{"compound": "clean W(110) surface", "system": "reaction MeSO3H → O3SMe* + H* (by O-H scission; MeSO3H = methanesulfonic acid), 1.13 nm² periodic slab, gas held at 10 Pa", "method": "transition-state theory on rev-vdW-DF2//r2SCAN+rVV10", "remark": "this method missed its lab check on sticking probabilities; a lower, reacted state exists; an upper limit; no saddle was found", "log10 of the net turnover frequency in s⁻¹ at 150 °C, neglecting competing reactions": 4.4, "log10 of the net turnover frequency in s⁻¹ at 250 °C, neglecting competing reactions": 4.4, "log10 of the net turnover frequency in s⁻¹ at 350 °C, neglecting competing reactions": 4.3, "log10 of the net turnover frequency in s⁻¹ at 450 °C, neglecting competing reactions": 4.3}
{"compound": "amorphous WO3 with 4.1 OH/nm² (model of the native oxide on W)", "system": "reaction C2H5O* → C2H4 + O* + H* at a full inhibitor layer of ethanol (bound by EtOH + OH* → C2H5O* + H2O; 3.4 per nm²), supercell area of 1.46 nm²", "method": "transition-state theory on ωB97M-V//r2SCAN+rVV10", "remark": "r2SCAN+rVV10 missed its lab check on layers' densities and losses; a lower path may exist; may be too low, as electrons probably enter the slab's coarsely sampled conduction band; one patch of a glass that a learned potential made; the loss may only thin the layer; with estimated vibrations", "log10 of the net turnover frequency in s⁻¹ at 150 °C, neglecting competing reactions": -9.5, "log10 of the net turnover frequency in s⁻¹ at 250 °C, neglecting competing reactions": -5.2, "log10 of the net turnover frequency in s⁻¹ at 350 °C, neglecting competing reactions": -2.2, "log10 of the net turnover frequency in s⁻¹ at 450 °C, neglecting competing reactions": 0.0}
{"compound": "amorphous Si3N4 surface with 4.3 NH2 nm⁻² and 4.3 NH nm⁻²", "system": "reaction [C4H10O3Si]H* + Ru(EtCp)2 → [C4H10O3Si]Ru(EtCp)* + EtCpH (Ru(EtCp)2 = bis(ethylcyclopentadienyl)ruthenium) at a full inhibitor layer of butyltrihydroxysilane (bound by Si(nBu)(OH)3 + NH2* → SiC4H11O3* + NH3; 3.4 per nm²), 1.16 nm² periodic slab, gas held at 10 Pa", "method": "transition-state theory on rev-vdW-DF2//r2SCAN+rVV10", "remark": "not checked against measurements; its edge-sharing tetrahedra may be unusually reactive; one patch of a glass that a learned potential made; the slab has a lower form; with estimated vibrations", "log10 of the net turnover frequency in s⁻¹ at 150 °C, neglecting competing reactions": -27.9, "log10 of the net turnover frequency in s⁻¹ at 250 °C, neglecting competing reactions": -22.9, "log10 of the net turnover frequency in s⁻¹ at 350 °C, neglecting competing reactions": -19.4}
{"compound": "native copper oxide modeled as Cu2O(100) with 5.6 bridging OH nm⁻²", "system": "reaction HfCl4 → HfCl3* + Cl* at a full inhibitor layer of ethanol (bound by EtOH + OH* → C2H5O* + H2O; 5.6 per nm²), less one molecule per cell,, 1.43 nm² periodic slab, gas held at 10 Pa", "method": "transition-state theory on rev-vdW-DF2//r2SCAN+rVV10", "remark": "not checked against measurements; a higher saddle may lie on the way; a product has no bond to the surface, and might desorb; the product can fall back, so it assumes a further step that takes 1 s; with estimated vibrations", "log10 of the net turnover frequency in s⁻¹ at 150 °C, neglecting competing reactions": 3.5, "log10 of the net turnover frequency in s⁻¹ at 250 °C, neglecting competing reactions": 0.7, "log10 of the net turnover frequency in s⁻¹ at 350 °C, neglecting competing reactions": -1.4}
{"compound": "amorphous HfO2 with 6.7 OH/nm²", "system": "reaction MoCl5 → MoCl4* + Cl* at a full inhibitor layer of ethanol (bound by EtOH + OH* → C2H5O* + H2O; 5.9 per nm²), less one molecule per cell,, 1.19 nm² periodic slab, gas held at 10 Pa", "method": "transition-state theory on optB88-vdW//r2SCAN+rVV10", "remark": "not checked against measurements; in the adsorbed product the ligand only bridges to the surface; its electronic state is in doubt; one patch of a glass that a learned potential made; other bonds change too; the product can fall back, so it assumes a further step that takes 1 s; with estimated vibrations", "log10 of the net turnover frequency in s⁻¹ at 250 °C, neglecting competing reactions": -11.3, "log10 of the net turnover frequency in s⁻¹ at 400 °C, neglecting competing reactions": -9.8, "log10 of the net turnover frequency in s⁻¹ at 550 °C, neglecting competing reactions": -10.4}
{"compound": "amorphous Al2O3 with 7.2 OH/nm²", "system": "reaction [C3H4F3S]* + MoCl5 → Cl* + [C3H4F3S]MoCl4 at a full inhibitor layer of CF3C2H4SH (bound by CF3C2H4SH + OH* → C3H4SF3* + H2O; 2.7 per nm²), 1.11 nm² periodic slab, gas held at 10 Pa", "method": "transition-state theory on HSE06-D3(BJ)//r2SCAN+rVV10", "remark": "not checked against measurements; no saddle was found; one patch of a glass that a learned potential made; the products lie above the transition state; the slab has a lower form; with estimated vibrations", "log10 of the net turnover frequency in s⁻¹ at 250 °C, neglecting competing reactions": 4.1, "log10 of the net turnover frequency in s⁻¹ at 400 °C, neglecting competing reactions": 4.1, "log10 of the net turnover frequency in s⁻¹ at 550 °C, neglecting competing reactions": 4.0}
{"compound": "amorphous MoO3 with 4.1 OH per nm² (a model of molybdenum's native oxide)", "system": "reaction O-H* + MoO2Cl2 → O-MoO2Cl* + HCl at a full inhibitor layer of aniline (bound by aniline + OH* → C6H6N* + H2O; 2.7 per nm²), less one molecule per cell,, 1.46 nm² cell, gas at 10 Pa", "method": "transition-state theory on optB88-vdW//r2SCAN+rVV10", "remark": "not checked against measurements; a structure isn't fully relaxed; from a constrained structure, not a true saddle; one patch of a glass that a learned potential made; with estimated vibrations", "log10 of the net turnover frequency in s⁻¹ at 250 °C, neglecting competing reactions": 2.1, "log10 of the net turnover frequency in s⁻¹ at 400 °C, neglecting competing reactions": 1.6, "log10 of the net turnover frequency in s⁻¹ at 550 °C, neglecting competing reactions": 1.3}
{"compound": "pristine (100) surface of TiN", "system": "reaction Ru(chd)(CO)3 → C9H7O3Ru* + H* (by C-H scission, on the surface's metal atoms; Ru(chd)(CO)3 = tricarbonyl(1,3-cyclohexadiene)ruthenium) at a full inhibitor layer of acetylacetone (enol) (bound by Hacac → C5H7O2* + ½ H2; 3.4 per nm²), less one molecule per cell,, 1.78 nm² periodic slab, gas held at 10 Pa", "method": "transition-state theory on r2SCAN+rVV10", "remark": "not checked against measurements; from a constrained structure, not a true saddle; its electronic state is in doubt; the final products' energy is unknown; with estimated vibrations", "log10 of the net turnover frequency in s⁻¹ at 150 °C, neglecting competing reactions": -18.3, "log10 of the net turnover frequency in s⁻¹ at 250 °C, neglecting competing reactions": -15.2, "log10 of the net turnover frequency in s⁻¹ at 350 °C, neglecting competing reactions": -13.0}
{"compound": "clean Mo(110) surface", "system": "reaction SiMe3Cl → SiMe3* + Cl* (SiMe3Cl = chlorotrimethylsilane), 1.12 nm² periodic slab, gas held at 10 Pa", "method": "transition-state theory on optB88-vdW//r2SCAN+rVV10", "remark": "r2SCAN+rVV10 missed its lab check on sticking probabilities", "log10 of the net turnover frequency in s⁻¹ at 150 °C, neglecting competing reactions": 3.8, "log10 of the net turnover frequency in s⁻¹ at 250 °C, neglecting competing reactions": 3.2, "log10 of the net turnover frequency in s⁻¹ at 350 °C, neglecting competing reactions": 2.8, "log10 of the net turnover frequency in s⁻¹ at 450 °C, neglecting competing reactions": 1.8}
{"compound": "amorphous TiO2 with 4.1 OH/nm²", "system": "reaction O-H* + Ru(cymene)(chd) → O-Ru(chd)(cymene·H)* (Ru(cymene)(chd) = (1,3-cyclohexadiene)(p-cymene)ruthenium), 1.46 nm² periodic slab, gas held at 10 Pa", "method": "transition-state theory on optB88-vdW//r2SCAN+rVV10", "remark": "r2SCAN+rVV10 missed its lab check on sticking probabilities; a lower path may exist; one patch of a glass that a learned potential made; the product can fall back, so it assumes a further step that takes 1 s; with estimated vibrations", "log10 of the net turnover frequency in s⁻¹ at 150 °C, neglecting competing reactions": -5.7, "log10 of the net turnover frequency in s⁻¹ at 250 °C, neglecting competing reactions": -5.6, "log10 of the net turnover frequency in s⁻¹ at 350 °C, neglecting competing reactions": -7.3, "log10 of the net turnover frequency in s⁻¹ at 450 °C, neglecting competing reactions": -8.5}
{"compound": "clean Ru(0001) surface", "system": "reaction [CH3O3S]* + Hf(NMe2)4 → NMe2* + [CH3O3S]Hf(NMe2)3* (Hf(NMe2)4 = tetrakis(dimethylamido)hafnium) at a full inhibitor layer of methanesulfonic acid (bound by MeSO3H → CH3SO3* + ½ H2; 5.7 per nm²), 1.57 nm² periodic slab, gas held at 10 Pa", "method": "transition-state theory on rev-vdW-DF2//r2SCAN+rVV10", "remark": "not checked against measurements; a surface atom is drawn up, over an unknown barrier; from a constrained structure, not a true saddle; includes a rearrangement of the surface; the final products' energy is unknown; with estimated vibrations", "log10 of the net turnover frequency in s⁻¹ at 150 °C, neglecting competing reactions": -61.7, "log10 of the net turnover frequency in s⁻¹ at 250 °C, neglecting competing reactions": -51.2, "log10 of the net turnover frequency in s⁻¹ at 350 °C, neglecting competing reactions": -44.0}
{"compound": "amorphous InGaZnO4 with 6.9 OH/nm²", "system": "reaction MoO2Cl2 → MoO2Cl* + Cl* at a full inhibitor layer of aniline (bound by aniline + OH* → C6H6N* + H2O; 4.3 per nm²), 1.16 nm² periodic slab, gas held at 10 Pa", "method": "transition-state theory on optB88-vdW//r2SCAN+rVV10", "remark": "not checked against measurements; an unconfirmed saddle; one patch of a glass that a learned potential made; the product can fall back, so it assumes a further step that takes 1 s; the slab has a lower form; with estimated vibrations", "log10 of the net turnover frequency in s⁻¹ at 250 °C, neglecting competing reactions": -7.5, "log10 of the net turnover frequency in s⁻¹ at 400 °C, neglecting competing reactions": -8.8, "log10 of the net turnover frequency in s⁻¹ at 550 °C, neglecting competing reactions": -9.5}
{"compound": "clean Cu(111) surface", "system": "reaction [C4H9S]* + HfCp2Cl2 → Cl* + [C4H9S]Hf(C5H5)2Cl (HfCp2Cl2 = dichlorobis(cyclopentadienyl)hafnium) at a full inhibitor layer of butanethiol (bound by BuSH → C4H9S* + ½ H2; 6.1 per nm²), 1.48 nm² periodic slab, gas held at 10 Pa", "method": "transition-state theory on optB88-vdW//r2SCAN+rVV10", "remark": "not checked against measurements; a structure isn't fully relaxed; an inhibitor lifts off the surface, over an unknown barrier; from a constrained structure, not a true saddle; its electronic state is in doubt; the final products' energy is unknown; with estimated vibrations", "log10 of the net turnover frequency in s⁻¹ at 150 °C, neglecting competing reactions": -26.3, "log10 of the net turnover frequency in s⁻¹ at 250 °C, neglecting competing reactions": -21.5, "log10 of the net turnover frequency in s⁻¹ at 350 °C, neglecting competing reactions": -18.2}
{"compound": "clean Co(0001) surface", "system": "reaction Ru(EtCp)2 → C14H17Ru* + H* (by C-H scission; Ru(EtCp)2 = bis(ethylcyclopentadienyl)ruthenium) at a full inhibitor layer of acetic acid (bound by AcOH → C2H3O2* + ½ H2; 6.8 per nm²), 1.47 nm² periodic slab, gas held at 10 Pa", "method": "transition-state theory on r2SCAN+rVV10", "remark": "not checked against measurements; an unconfirmed saddle; assumes that the H is carried off; the inhibitors move aside, over an unknown barrier; with estimated vibrations", "log10 of the net turnover frequency in s⁻¹ at 150 °C, neglecting competing reactions": -18.2, "log10 of the net turnover frequency in s⁻¹ at 250 °C, neglecting competing reactions": -15.0, "log10 of the net turnover frequency in s⁻¹ at 350 °C, neglecting competing reactions": -12.8}
{"compound": "wz-CoO(0001) with 5.7 bridging OH nm⁻², as a model of the native oxide on cobalt", "system": "reaction O-H* + Hf(NMe2)4 → O-Hf(NMe2)3* + HNMe2 (Hf(NMe2)4 = tetrakis(dimethylamido)hafnium) at a full inhibitor layer of aniline (bound by aniline + OH* → C6H6N* + H2O; 3.6 per nm²), less one molecule per cell,, 1.40 nm² periodic slab, gas held at 10 Pa", "method": "transition-state theory on HSE06-D3(BJ)//r2SCAN+rVV10", "remark": "not checked against measurements; other bonds change too; the reference layer relaxed to a lower form; with estimated vibrations", "log10 of the net turnover frequency in s⁻¹ at 150 °C, neglecting competing reactions": -8.0, "log10 of the net turnover frequency in s⁻¹ at 250 °C, neglecting competing reactions": -7.5, "log10 of the net turnover frequency in s⁻¹ at 350 °C, neglecting competing reactions": -7.1}
{"compound": "amorphous SiO2 with 4.1 OH/nm²", "system": "reaction Ru(tmm)(CO)3 → Ru(tmm)(CO)2* + CO (Ru(tmm)(CO)3 = tricarbonyl(trimethylenemethane)ruthenium), 1.45 nm² periodic slab, gas held at 10 Pa", "method": "transition-state theory on rev-vdW-DF2//r2SCAN+rVV10", "remark": "this method missed its lab check on sticking probabilities; one patch of a glass that a learned potential made; the adsorbed and transition states count from slightly different forms of the surface; the saddle may be that of another motion; the slab has a lower form; with estimated vibrations", "log10 of the net turnover frequency in s⁻¹ at 150 °C, neglecting competing reactions": -15.0, "log10 of the net turnover frequency in s⁻¹ at 250 °C, neglecting competing reactions": -12.5, "log10 of the net turnover frequency in s⁻¹ at 350 °C, neglecting competing reactions": -10.7, "log10 of the net turnover frequency in s⁻¹ at 450 °C, neglecting competing reactions": -9.4}
{"compound": "pristine Ge(100) with tilted dimers in a p(2×2) arrangement", "system": "reaction PCl3 → PCl2* + Cl*, 1.28 nm² periodic slab, gas held at 10 Pa", "method": "transition-state theory on r2SCAN+rVV10", "remark": "this method missed its lab check on sticking probabilities; a by-product's leaving isn't counted; a lower path may exist; the product can fall back, so it assumes a further step that takes 1 s", "log10 of the net turnover frequency in s⁻¹ at 150 °C, neglecting competing reactions": 4.3, "log10 of the net turnover frequency in s⁻¹ at 250 °C, neglecting competing reactions": 4.2, "log10 of the net turnover frequency in s⁻¹ at 350 °C, neglecting competing reactions": 4.0, "log10 of the net turnover frequency in s⁻¹ at 450 °C, neglecting competing reactions": 2.9}
{"compound": "amorphous Ta2O5 with 4.7 OH/nm²", "system": "reaction [C6H6N]* + MoCl5 → Cl* + [C6H6N]MoCl4 at a full inhibitor layer of aniline (bound by aniline + OH* → C6H6N* + H2O; 3.9 per nm²), less one molecule per cell,, 1.27 nm² periodic slab, gas held at 10 Pa", "method": "transition-state theory on r2SCAN+rVV10", "remark": "not checked against measurements; an unconfirmed saddle; in the adsorbed product the ligand only bridges to the surface; one patch of a glass that a learned potential made; the adsorbed precursor is ionized, so this holds only at about one per cell; the separated products may be too high; the slab has a lower form; with estimated vibrations", "log10 of the net turnover frequency in s⁻¹ at 250 °C, neglecting competing reactions": 3.9, "log10 of the net turnover frequency in s⁻¹ at 400 °C, neglecting competing reactions": 3.2, "log10 of the net turnover frequency in s⁻¹ at 550 °C, neglecting competing reactions": 2.5}
{"compound": "clean Pt(111) surface", "system": "reaction RuO4 → RuO3* + O*, 1.07 nm² periodic slab, gas held at 10 Pa", "method": "transition-state theory on r2SCAN+rVV10", "remark": "this method missed its lab check on sticking probabilities; a structure isn't fully relaxed; its electronic state is in doubt; the product can fall back, so it assumes a further step that takes 1 s", "log10 of the net turnover frequency in s⁻¹ at 150 °C, neglecting competing reactions": 0.0, "log10 of the net turnover frequency in s⁻¹ at 250 °C, neglecting competing reactions": -0.1, "log10 of the net turnover frequency in s⁻¹ at 350 °C, neglecting competing reactions": -0.1, "log10 of the net turnover frequency in s⁻¹ at 450 °C, neglecting competing reactions": -0.2}
{"compound": "bare C54-TiSi2(001)", "system": "reaction MoO2Br2 → MoO2* + Br* + Br* (in which further bonds part too), 1.57 nm² cell, gas at 10 Pa", "method": "transition-state theory on rev-vdW-DF2//r2SCAN+rVV10", "remark": "this method missed its lab check on sticking probabilities; a lower path may exist; includes a rearrangement of the surface; its electronic state is in doubt; other bonds change too; the slab has a lower form", "log10 of the net turnover frequency in s⁻¹ at 150 °C, neglecting competing reactions": 4.2, "log10 of the net turnover frequency in s⁻¹ at 250 °C, neglecting competing reactions": 4.1, "log10 of the net turnover frequency in s⁻¹ at 350 °C, neglecting competing reactions": 4.1, "log10 of the net turnover frequency in s⁻¹ at 450 °C, neglecting competing reactions": 4.0}
{"compound": "hydroxylated monoclinic ZrO2(-111), with 4.5 bridging OH per nm²", "system": "reaction Ru(tmm)(CO)3 → Ru(tmm)(CO)2* + CO (Ru(tmm)(CO)3 = tricarbonyl(trimethylenemethane)ruthenium) at a full inhibitor layer of butanethiol (bound by BuSH + OH* → C4H9S* + H2O; 3.0 per nm²), less one molecule per cell,, 1.33 nm² cell, gas at 10 Pa", "method": "transition-state theory on rev-vdW-DF2//r2SCAN+rVV10", "remark": "not checked against measurements; from a constrained structure, not a true saddle; other bonds change too; the constraint may raise the top; with estimated vibrations", "log10 of the net turnover frequency in s⁻¹ at 150 °C, neglecting competing reactions": -16.1, "log10 of the net turnover frequency in s⁻¹ at 250 °C, neglecting competing reactions": -13.2, "log10 of the net turnover frequency in s⁻¹ at 350 °C, neglecting competing reactions": -11.2}